DFT results

According to r²SCAN, LuTa7O19 (P-6c2) has a stiffness matrix element C11 of 293 GPa, a stiffness matrix element C12 of 236 GPa, a stiffness matrix element C13 of 97.6 GPa, a stiffness matrix element C33 of 375 GPa and a stiffness matrix element C44 of 74.9 GPa.
According to r²SCAN, Np3PN6 (Cmc21) has a me* along b of 1.6 m_e, an electron effective mass me* along the a direction of 2.0 m_e and an electron m* (∥ c) of 6.2 m_e.
At the r²SCAN level, Mg2HfNbN4 (P2/m) shows a ħω_p (intraband, unscreened) of 4.00 eV, a minimum unscreened ħω_p over polarizations of 2.91 eV, a lowest bulk plasmon energy of 1.71 eV, an optical transparency window width ΔE above the plasmon of 0.96 eV, an αs (opaque sample) of 63 % and a fraction of daylight transmitted by a 10-nm-thick film of 88 %.
At the r²SCAN level, ScMg4Pd15 (P4/mmm) shows a ⟨q_Bader⟩(Sc) of 1.67 e, a ⟨q_Bader⟩(Mg) of 1.62 e and a ⟨q_Bader⟩(Pd) of -0.54 e.